Calculated properties

Compound; Symmetry; System; Method; ΔE_H₂O* (RPBE) [eV]; ΔE_NH₃* (RPBE) [eV]; E_ads(H₂O) − E_ads(NH₃) (RPBE) [eV]
trigonal CoNi₂; P3̄m1; (0001)-oriented surface, slab: large; RPBE; -0.06; -0.32; 0.26
monoclinic IrPt; C2/m; (313̄)-oriented surface, slab: large; RPBE; -0.17; -0.81; 0.64